First-principles data

| Crystal | Space group | Theory | ħω_p [eV] | r.m.s. Fermi speed [×10⁵ m/s] | Product of resistivity and mean free path [×10⁻¹⁶ Ω m²] | Minimum plasma frequency [eV] | Drude plasma energy (maximum over directions) [eV] | Resistivity–mean free path product along the best axis [×10⁻¹⁶ Ω m²] |
|---|---|---|---|---|---|---|---|---|
| tetragonal Au2Cu5Ge | I4/mmm, no. 139 | DFT-r2SCAN | 7.25 | 9.87 | 9.40 | 6.90 | 7.41 | 8.89 |